When MgZn2Be3As3H3 (R3, rhombohedral) is calculated with LDA (remark: doubtful: it includes the strain energy of another functional's geometry), the alloy formation enthalpy from the P3m1 parent compounds MgBeAsH and ZnBeAsH is 5.402 meV/atom.